DFT results

Within r2SCAN meta-GGA, the (010) facet of Ti₃CN₂ (Immm) is found to have an E_surf of 1.60 J/m^2.
Mg₂MnF₆ (magnesium manganese fluoride) (P4₂/mnm) was studied in r2SCAN+U (remark: without LO-TO splitting), where its top zone-centre optical mode equals 560 1/cm.
RbLuZnSe₃ (rubidium lutetium zinc selenide) (Cmcm) was studied in r2SCANh, where its calculated bandgap energy equals 3.23 eV.
Within r2SCAN+rVV10, Na₂Ge₂S₅ (Cmcm) is found to have a G of 8 GPa and a Young's modulus of 21 GPa.
the Fe-Al compound Fe₈Al₃ (R3̄m) was studied in r2SCAN meta-GGA, where its mass density equals 6.58 g/cm³, its decomposition energy (negative if stable) equals 25 meV per atom, its cohesive energy per atom equals 4.55 eV per atom and its density of states at the Fermi level equals 0.72 per eV per atom.
GeV₂O₆ (P1̄) was studied in r2SCAN+U (remark: the magnetic order is undecided), where its maximum on-site magnetic moment equals 0.81 μB, its saturation magnetic polarisation J_s equals 0.25 T and its energy of the lowest non-ferromagnetic order relative to the ferromagnetic state equals 0.0 meV per magnetic atom.
Mg3Nb2O8 (Cmce) was studied in r2SCAN+rVV10, where its formation energy per atom equals -2.99 eV per atom.
Within HSE06 hybrid DFT, Ca3Ga2N4 (I41/acd) is found to have a magnetization M of 0.00 μB/atom.
Within r2SCAN's bands fitted to HSE06's (with spin-orbit coupling), rhombohedral Bi₂Te₃ is found to have a band gap used in the calculation (HSE06 with spin-orbit coupling) of 0.09 eV.
CsAg(SeO4)2 (C2/m) was studied in r2SCAN meta-GGA, where its mass density equals 4.31 g/cm³, its decomposition energy (negative if stable) equals 31 meV per atom and its cohesive energy per atom equals 3.39 eV per atom.
Within r2SCAN+U, with HSE06's ε∞, In2V2O7 (C2/m) is found to have a max. Gamma-point phonon frequency (incl. LO/TO splitting) of 840 1/cm and a maximum principal refractive index n_max of 3.30.
Ca₂TaMoO₆ (calcium tantalum molybdenum oxide) (P2₁/c) was studied in r2SCAN with independent particles and HSE06's gap, where its spread of the absorption onset energy E_onset between polarisations equals 0.23 eV, its high-frequency dielectric constant ε_∞ in the independent-particle approximation equals 5.10, its maximum theoretical power conversion efficiency (PCE) of a solar absorber layer 30 nm thick equals 2.71 % and its abs. coeff. (589 nm) equals 0.00 per μm.